| Compound | Symmetry | Method | Result | experimental value |
|---|---|---|---|---|
| PaPd₆Bi | P4/mmm, No. 123 | r2SCAN meta-GGA | density 12.79 g/cm³; energy above competing phases 39 meV/atom; cohesive energy 4.69 eV/atom; states at Fermi level 0.60 per eV per atom | - |
| ordered CoGe₀.₃Si₀.₇ | P2₁, No. 4 | r2SCAN meta-GGA | density 7.61 g/cm³; energy above competing phases 40 meV/atom; cohesive energy 4.91 eV/atom; states at Fermi level 0.18 per eV per atom | - |
| PdH2S4 | C2/m | r²SCAN+rVV10 | density 3.32 g/cm³; cohesive energy 3.19 eV/atom | - |
| Na₂GeO₃ | Cmc2₁, No. 36 | r2SCAN meta-GGA | density 3.36 g/cm³; energy above competing phases -60 meV/atom; cohesive energy 4.37 eV/atom | density 3.31 g/cm³ (295 K) |
| Rb₃Ta₂As₄O₁₂I | R-3, No. 148 | r2SCAN meta-GGA | density 4.81 g/cm³; energy above competing phases 50 meV/atom; cohesive energy 4.96 eV/atom | - |
| PmCuO₂ | R-3m, No. 166 | r2SCAN meta-GGA | density 5.95 g/cm³; energy above competing phases 36 meV/atom | - |
| Mo₃C₂ | R-3c, No. 167 | r2SCAN meta-GGA | density 8.86 g/cm³; energy above competing phases 75 meV/atom; cohesive energy 6.48 eV/atom; states at Fermi level 0.75 per eV per atom | - |
| Co₃CuGa₄ | R3, No. 146 | r²SCAN+rVV10 | density 8.73 g/cm³; energy above competing phases 68 meV/atom; cohesive energy 4.04 eV/atom; states at Fermi level 0.33 per eV per atom | - |